Computed values

[HSE06-D3(BJ)//r2SCAN+rVV10] unpassivated clean GaP(110) surface, neutral Si atom on P's site, slab model with a 1.25 nm² lateral cell (remark: r2SCAN+rVV10 missed its lab check; its electronic state is in doubt): segregation energy from the sixth atomic layer to the top atomic layer, negative if favourable = -0.73 eV, energy change on moving the atom from the sixth layer to the second layer = -0.25 eV, segregation energy, 6th atomic layer → 3rd atomic layer (negative = favourable) = -0.16 eV, E_seg, 6th → 4th layer (negative if favorable) = -0.07 eV
[DFT (r2SCAN)] In-Ga-O in the amorphous phase (In:Ga at. ratio 1:2), O atom (bonded to 3 Ga; 3.95 Å from the defect) at an O vacancy (charge +2; the missing O was bonded to 2 In and 1 Ga; nearest metals In at 1.6 Å, Ga at 2.6 Å, In at 2.6 Å, Ga at 3.1 Å and Ga at 3.6 Å) (remark: such values missed their lab check; a learned potential made the glass; includes a lasting rearrangement of the glass): ¹⁷O quadrupole coupling constant (C_Q) = 5.47 MHz, EFG asymmetry parameter η = 0.52
[HSE06 (partly with r2SCAN force constants) + T-matrix and Boltzmann transport] rhombohedral indium gallium zinc oxide (space group R3m, No. 160), vacancy on the O sublattice, ordered configuration, O site (3 Ga, 1 Zn neighbors), charge state q = 0, n_def = 1 × 10²⁰ cm⁻³ (remark: the same calculation in r2SCAN missed its lab check; the real, disordered material conducts heat much less well; a lower structure may have been missed; this charge state may not be the stable one): avg. phonon-defect relaxation rate 1/τ_def (f = 0.5 THz) = 0.011 ns⁻¹, avg. phonon-defect relaxation rate 1/τ_def (f = 1 THz) = 0.19 ns⁻¹, avg. phonon-defect relaxation rate 1/τ_def (f = 1.5 THz) = 1.1 ns⁻¹, avg. phonon-defect relaxation rate 1/τ_def (f = 2 THz) = 5.0 ns⁻¹
[HSE06 ΔSCF on r2SCAN+rVV10 geometries] α-cristobalite SiO2(101) with 4.9 Q³ silanols/nm², Fe atom (in FeHO; bonded to O, and to 2 O of the surface) of the adsorbed product of the step O-Fe(C5H5)* + H2O → O-Fe(OH)* + CpH (earlier: FeCp2 binds at O-H and loses Cp as CpH), adsorbed at a surface density of 0.61 × 10¹⁴ per cm² (remark: its lab check passed, but had no case like this; its calibration, in a metal, may not carry over; the product may have lower forms; less sure, as electrons probably drifted into a level that the hole pulls down; about the mean of a spin-split line; functionals disagree widely; less sure for a transition metal in a compound): Fe 2p3/2 BE (vs. E_vac of the adsorbate-free surface, one-point calibration to experiment) = 716.67 eV
[HSE06 on r2SCAN geometries] In-Zn-O in the amorphous phase (In:Zn at. ratio 1:2), Zn atom (bonded to 4 O; 3.78 Å from the defect) at an O vacancy (charge 0; the missing O was bonded to 3 In and 2 Zn; nearest metals Zn at 1.6 Å, In at 1.9 Å, In at 2.4 Å, Zn at 2.4 Å and In at 2.7 Å) (remark: such values missed their lab check; a learned potential made the glass; includes a lasting rearrangement of the glass): C_Q (e²qQ/h) of ⁶⁷Zn = -14.4 MHz
[HISS + one-dimensional multiphonon theory with HSE06 coupling] 4H-silicon carbide, silicon-on-carbon antisite defect next to a carbon vacancy, on two quasi-cubic C lattice sites, total spin moment 0 μB in the +2 charge state and 1 μB in the +1 charge state (remark: such values missed their lab check badly, and real capture can be far faster): direct non-radiative multiphonon capture cross-section for holes at room temperature, defect initially in charge state +1 = 2.5e-20 cm²
[DFT (r2SCAN)] gallium phosphide, phosphorus vacancy next to a hydrogen interstitial defect, charge +2, C3v symmetry, local vibrational mode: the 2nd highest of 2, a bend or wag of H across its bond to Ga, 2-fold degenerate: proportion of the vibrational mode's kinetic energy localised on the hydrogen of the defect = 0.93
[hybrid DFT (HSE06)] monoclinic hafnium oxide (space group P21/c, No. 14), tungsten at the hafnium position next to an oxygen vacancy, charge -2, spin 1, on the O site with 3 Hf at a mean 2.08 Å, about C1 symmetry, nucleus: Hf with 6 O at 2.07 to 2.40 Å and 1 W at 2.77 Å, 2.77 Å from the atom with the most spin (remark: the ground state is unsure): Voronoi atomic spin population ρ = 0.108 electrons, spin-up minus spin-down p occupation in the atom's PAW sphere = 0.003 electrons, d contribution to the site's PAW-sphere spin magnetisation = 0.056 electrons
[hybrid DFT (HSE06)] rutile TiO2 (space group P42/mnm), Rh on Ti's site, net spin 2 μB at charge +1 and 1 μB at charge 0, in a metastable form at charge +1 and 0 (remark: depends on the cell's size): ε(+/0) − Ev = 0.81 eV, Ec − ε(+/0) = 2.61 eV
[HSE06 on r2SCAN geometries] amorphous Ga-Zn oxide (Ga:Zn = 5:1), O atom (bonded to 3 Ga; 3.36 Å from the defect) at interstitial H (charge -1; as a hydroxyl; nearest metals Ga at 2.4 Å, Ga at 2.6 Å, Zn at 2.7 Å, Ga at 3.0 Å and Ga at 3.2 Å) (remark: such values missed their lab check; a learned potential made the glass; metals trap two of the electrons; includes a lasting rearrangement of the glass): ¹⁷O quadrupole coupling constant (C_Q) = 5.20 MHz
[HSE06-D3(BJ)//r2SCAN+rVV10] glassy GaF3, ligand transfer F* + SiCl2(CH3)2 → Cl* + SiFCl(CH3)2, which hands Cl to a top Ga atom (originally bonded to 5 F), periodic surface cell, 1.39 nm² in area (remark: not checked against measurements; one site of one small amorphous model): adsorption energy before reaction (negative if bound) = -0.56 eV, energy of reaction between the separated reactants and the separated products = -0.83 eV, reaction energy from the separated reactants to the adsorbed products, before desorption = -1.18 eV, energy change on desorption of the gaseous product = 0.36 eV
[HSE06 + transition-state theory with a kT/h prefactor] V_O near the interfaces of SiO2 on the two polar faces of 4H-SiC, 5.2 Å into the amorphous SiO2 from interface 1, the Si face, (0001), of 4H-SiC against SiO2, total charge 0, reaction: Si-Si + a free H atom → Si• + H-Si, or a bridge of H (remark: one path at one site in one model; more than one step, with one saddle converged; not checked against measurements): log10 kr (s⁻¹, ZPE-corrected, T = 125 °C) = -9.6, log10 kr (s⁻¹, ZPE-corrected, T = 400 °C) = -0.2
[binary-encounter-Bethe (BEB) theory on Hartree-Fock orbitals with an ωB97M-V threshold] gaseous SbHMe2, name: hydridodimethylantimony (remark: this method missed its lab check): maximum total electron ionization cross section σ_max = 11.1 Å²
[DFT (r2SCAN)] amorphous 3:2:1 indium-gallium-zinc oxide, Ga atom (bonded to 4 O; 2.49 Å from the defect) at an O vacancy holding two H (charge +2; as one H on metal and a hydroxyl; the missing O was bonded to 3 In and 1 Ga; nearest metals In at 2.1 Å, In at 2.2 Å, Ga at 2.4 Å, In at 2.4 Å and Ga at 3.7 Å) (remark: not checked against measurements; a learned potential made the glass; without the cell's charged background, about 0.2 eV higher per unit of positive charge; with the core hole its sign may differ): Ga 1s binding energy shift in the initial-state approximation, relative to the Ga mean in the pristine film = -0.10 eV, change in the atom's initial-state Ga 1s binding energy on introducing the defect = 0.44 eV
[optB88-vdW//rev-vdW-DF2] the reaction BHOC(CF3)(CHC(CF3)(O))* → BOC(CF3)(CHC(CF3)(O))* + H* on Ir(100) (remark: not checked against measurements): energy change of the surface reaction, each species adsorbed on its own = -0.65 eV
[B2GP-PLYP-D3(BJ)//ωB97X-D3(BJ)] gas-phase ion-pair formation e⁻ + VPhCl3 → VPhCl2⁺ (rearranged) + Cl⁻ + e⁻ (remark: not checked against measurements): reaction threshold energy from thermochemistry at 0 K = 7.77 eV
[PBEsol on HSE06 geometries] A-type lanthanum oxide, silicon at the lanthanum position next to zirconium at the lanthanum position, charge +1, spin 1/2, about Cs symmetry, nucleus: La with 7 O at 2.37 to 2.65 Å, 3.6 Å from the atom with the most spin, mean of 2 alike (remark: hardly checked against measurements for such a metal; this charge is never the stable one; the isotropic part lacks core polarization): isotropic hyperfine constant a_iso of ¹³⁹La = 8.16 MHz, lanthanum-139 axial hyperfine parameter b (with A∥ = a + 2b) = 4.65 MHz
[LAK on r2SCAN geometries] In-Ga-O in the amorphous phase (In:Ga at. ratio 1:1), O atom (neighbours Ga at 1.97 Å (which has 5 O), In at 2.08 Å (5 O), In at 2.14 Å (5 O), In at 2.33 Å (7 O); 3.69 Å from the defect) at interstitial H (charge -1; as H on metal; nearest metals Ga at 1.8 Å, In at 1.9 Å, In at 3.0 Å, In at 3.6 Å and In at 3.7 Å) (remark: such values missed their lab check; a learned potential made the glass; usually not the lowest form at this charge; includes a lasting rearrangement of the glass): ¹⁷O quadrupole coupling constant (C_Q) = 2.66 MHz, EFG asymmetry parameter η = 0.62
[hybrid DFT (HSE06)] gallium nitride, lithium at the gallium position next to a lithium interstitial defect, charge +1, spin 1, about Cs symmetry, nucleus: Ga with 4 N at 1.92 to 1.94 Å, 1.94 Å from the atom with the most spin, mean of 2 alike (remark: the isotropic part lacks core polarization): isotropic hf interaction constant a of ⁶⁹Ga = -52.4 MHz, b(⁶⁹Ga) (axial hf term, A∥ = a + 2b) = 0.70 MHz
[DFT (r2SCAN)] tungsten, tungsten-vacancy-assisted migration of tungsten-site platinum, path: the lowest for long-range travel (remark: the same calculation in PBEsol missed its lab check): migration volume ΔVm = ∂Em/∂P = 1.1 Å³, biaxial strain sensitivity of the activation energy for migration, (110) plane, tension positive, signed minimum over orientations = -85 meV/%, highest slope of migration energy vs. tensile biaxial strain in the (110) plane among hop orientations = 48 meV/%, minimum strain derivative of the migration barrier over orientations, uniaxial stress along [100] (tensile strain positive) = -16 meV/%, (∂Em/∂ε)_max over orientations, uniaxial stress along [100], tension positive = 1 meV/%
[DFT (PBEsol)] single Re atom adsorbed on Pt(111) (remark: the same calculation in r2SCAN+rVV10 missed its lab check on barriers): surface migration energy by the hopping mechanism, easiest direction = 0.540 eV, adatom–surface atom exchange barrier, Eex = 1.040 eV
[LAK on r2SCAN geometries] amorphous 1:4:1 indium-gallium-zinc oxide, O atom (bonded to 2 Ga and 1 Zn; 3.00 Å from the defect) at interstitial H (charge +1; as a hydroxyl; nearest metals Ga at 2.4 Å, Ga at 2.4 Å, Ga at 2.7 Å, In at 3.1 Å and Ga at 3.1 Å) (remark: such values missed their lab check; a learned potential made the glass): ¹⁷O quadrupole coupling constant (C_Q) = 5.32 MHz
[ωB97M-V/SMD//B3LYP-D4 with no outer waters and a literature proton hydration energy] ionization of the monoanion [Sb(HO2)(OH)5]⁻ to the dianion [Sb(O2)(OH)5]²⁻ and H⁺ in aqueous media, ligand, in any protonation state: peroxide (remark: this method missed its lab check; the method's mean absolute error on like measurements is 4.1 log units): acid ionization constant (pK_a) at 25 °C = 17.9, standard Gibbs free energy of reaction at 25 °C = 102.1 kJ mol⁻¹
[DD-PBE0 on HSE06 geometries] baddeleyite (zirconia), fluorine at the oxygen position next to yttrium at the zirconium position, charge -1, spin 1/2, on the O site with 3 Zr at a mean 2.09 Å, about C1 symmetry, nucleus: Zr with 7 O at 2.06 to 2.25 Å, 3.4 Å from the atom with the most spin: Voronoi atomic spin population ρ = 0.035 electrons